Simulation summary

We ran r2SCAN+rVV10 on the reaction Ga(C2H5)3(g) → Ga(C2H5)2* + C2H5* (dissociative adsorption; Ga(C2H5)2 goes to the Sb atom and C2H5 to the Al atom) at two bonded surface atoms (bare Al and bare Sb) on clean AlSb (110) (1.61 nm² supercell) and found that its d(Ga-Sb) of the new bond, product is 2.61 Å and its d(C-Al) of the new bond, product is 1.98 Å.